Calculated properties

Within DFT-HSE06, Al5N3As2 (space group C2) is found to have a calculated band gap of 1.7 eV.
HfAgSiAs (space group P4/nmm) was studied in SOGGA, where its average volume per atom equals 17 Å^3/atom.
2H-strontium nickelate (-1.5% [1-100] uniaxial strain) was studied in DFT-PBEsol (remark: doubtful), where its direction-averaged hole mass m_h (harmonic mean) equals 3.319 m₀.
triclinic CaGe2O5 was studied in MGGAC, where its direction-averaged hole mass m_h (harmonic mean) equals 2.825 m₀ and its median optical excitation energy equals 11.33 eV.
hanawaltite (Hg7O3Cl2) (+1% isotropic strain within the (001) plane) was studied in DFT-PBEsol (remark: without LO-TO splitting), where its ω_max(Γ) equals 556 cm⁻¹.
Within HSEsol, Ni3Li (space group Pmm2) is found to have an average DOS within approximately ±0.2 eV of the Fermi level of 0.274 states/eV per atom, a spin polarization ratio near the Fermi energy of -25.54 % and a largest atomic spin magnetic moment of 0.800 μ_B.
Within DFT-PBEsol, IrPtGe2Si2 (space group R-3m) (+1.2% isotropic strain within the (0001) plane) (remark: doubtful) is found to have a strain-induced change in total energy of 2.285 meV atom⁻¹.
Within r2SCAN+D3(BJ), IrSnTe4 (space group P2/m) is found to have an average DOS within approximately ±0.2 eV of the Fermi level of 0.340 states/eV per atom, a polycrystalline shear modulus in the Voigt-Reuss-Hill approximation of 28.30 GPa, a VRH-averaged elastic modulus E of 71.90 GPa, a Poisson's ratio from the Hill-averaged bulk and shear moduli of 0.271, a longitudinal sound velocity v_l (polycrystalline) of 3.279 km s⁻¹ and a S-wave velocity of the polycrystalline material of 1.839 km s⁻¹.
Li4MnVP3O12 (space group P1) was studied in DFT-r2SCAN, where its average volume per atom equals 11 Å^3/atom.
PdSnF6 (space group R-3m) was studied in DFT-PBEsol (remark: doubtful), where its mean electronic dielectric constant ε_∞ equals 4.932 and its directionally averaged long-wavelength refractive index equals 2.221.
C3I3N3 (space group R-3c) was studied in HSE06+D3(BJ), where its lowest zone-center optical phonon frequency (negative if imaginary) equals 15.98 cm⁻¹.
YbI2 (space group Pnnm) (+1.8% shear strain between [001] and [100]) was studied in r2SCANh (remark: 4f levels left out), where its calculated band gap equals 4.7 eV.
Ag3Bi2 (space group C2/m) was studied in DFT-r2SCAN, where its average DOS within approximately ±0.2 eV of the Fermi level equals 0.364 states/eV per atom.
Within DFT-PBEsol, CaAgBi (space group P4/nmm) is found to have an enthalpy of formation of -0.6 eV atom⁻¹.
InAl2GaP3Sb (space group Imm2) was studied in PBE0 (remark: doubtful: it includes the strain energy of another functional's geometry), where its relative energy E_rel (reference: Pm ordering) equals -1.642 meV atom⁻¹.
Within PET-OMat-S (machine-learned potential), Li2FeGeSe4 (space group Pmn21) (remark: without LO-TO splitting) is found to have an ω_max(Γ) of 335 cm⁻¹.